Calculated properties

AlCu (#194)
functional: MACE-MPA-0 (machine-learned potential)
K_0: 120 GPa

zinc-blende BeS (F-43m), at 6 GPa
functional: PET-OMAD-S (machine-learned potential)
volume per atom: 13.4 A^3/atom